First-principles data

When an ordered monolayer of the carboxylic acid C3H6O2 (R-COOH → RCOO* + ½ H2, R = ethyl) on clean Ta(110) single-crystal surface (packing density 4.35 molecules/nm², 1 per supercell) is calculated with rev-vdW-DF2 (remark: not checked against measurements; a carboxylate has bent over, and binds through its carbon too), the reaction energy per molecule (from the uncoated surface and the gas, negative if favourable) is -3.41 eV and the reaction energy per area (from the uncoated surface and the gas, negative if favourable) is -14.8 eV/nm².
We ran r2SCAN on migration of the B_C–V_C pair in rock-salt TaC (space group Fm-3m) (path: the lowest for long-range travel) (remark: a rival form or path lies close; not checked against measurements) and found that its migration volume (positive if pressure raises the barrier) is 3.9 Å³, its slope of the migration barrier with tensile biaxial strain in the (001) plane (minimum over orientations) is -208 meV/%, its slope of the migration barrier with tensile biaxial strain in the (001) plane (maximum over orientations) is -57 meV/%, its slope of the migration barrier with tensile strain under uniaxial stress along [100] (minimum over orientations) is -124 meV/% and its slope of the migration barrier with tensile strain under uniaxial stress along [100] (maximum over orientations) is 5 meV/%.
We ran HSE06 ΔSCF on r2SCAN+rVV10 geometries on a surface Ga atom (bonded to 3 As, and to N of the adsorbate; 0.3 Å below the adsorbate-free surface's top heavy atom; one of 2 alike) beside intact adsorbed Ti(NMe2)4 on clean GaAs(110) slab (at a coverage of 0.74/nm²) (remark: its lab check passed, but had no case like this) and found that its core-level Ga 2p3/2 binding-energy shift (relative to the substrate's own line) is -0.06 eV.
When the reaction Ni(CH2CHCH)(Cp)* → Ni(Cp)* + CH2CHCH* on Ni/Si-terminated NiSi(010) (axes b < a < c) is calculated with r2SCAN+rVV10//rev-vdW-DF2 (remark: the same calculation in rev-vdW-DF2 missed its lab check; an adsorbate's ring lies on the surface, and has nearly left its metal), the activation barrier from the adsorbed reactant is 0.71 eV.
We ran HSE06 on a vacancy on the Ga site near the interface of SiO2 and GaN (1-100) (0.6 Å into GaN from interface 2, local environment 3 N + 1 O) (remark: one site in one model; a metastable level; a nearby site is lower; a lower state of another sort isn't counted; includes a wider rearrangement of the stack; not converged with the cell's size; this method missed its lab check) and found that its transition level above valence band of GaN (-1/-2) is 2.97 eV, its transition level below conduction band of GaN (-1/-2) is 0.24 eV, its transition level above valence band of amorphous SiO2 (-1/-2) is 4.24 eV and its transition level below conduction band of amorphous SiO2 (-1/-2) is 3.23 eV.
We ran PBEsol ΔSCF on r2SCAN+rVV10 geometries on an S atom (bonded to 2 H, and to Ga of the surface) of intact adsorbed H2S on clean In0.5Ga0.5As(110) slab (at a coverage of 0.69/nm²) (remark: its lab check passed, but had no case like this; the alloy is an ordered stand-in) and found that its core-level S 2p3/2 binding energy (from the vacuum level of the adsorbate-free surface, calibrated to one measured line) is 168.28 eV.
When the gas-phase ligand-exchange reaction SiHBr3 + AlH3 → SiH2Br2 + AlH2Br is calculated with PBE0-D3(BJ)//ωB97X-D3(BJ) (remark: not checked against measurements), the reaction enthalpy at 298 K is -75.4 kJ/mol.
We ran r2SCAN+rVV10 on the reaction CH3* + H* → CH2* + H2(g) (elimination from an adsorbed fragment; the group's H leaves with the other site's H) at two neighbouring top atoms (In-CH3 and In-H) on InN(0001) surface with spectator H adatoms away from the reaction site (fractional H surface coverage 0.75, slab supercell with 1.30 nm² surface area per side) and found that its Bader charge of the reacting In atom at the transition state is 1.50 e and its Bader charge of the reacting C atom at the transition state is -0.75 e.